| compound | space group | system | theory | result |
|---|---|---|---|---|
| Cs2PdF6 | Fm-3m | interstitial H | r²SCAN+rVV10, against HSE06's band edges | donor level of interstitial hydrogen below the conduction-band minimum 2.34 eV; acceptor transition level relative to the valence band maximum 3.57 eV; ionisation energy of the defect's deepest level with respect to the closer band edge 2.17 eV |
| ordered Mg0.5Hg0.5O | R-3m, no. 166 | H at an interstitial site (H_i) | r²SCAN+rVV10, against HSE06's band edges | donor level of interstitial hydrogen below the conduction-band minimum 0.44 eV; ionisation energy of the defect's deepest level with respect to the closer band edge 0.44 eV |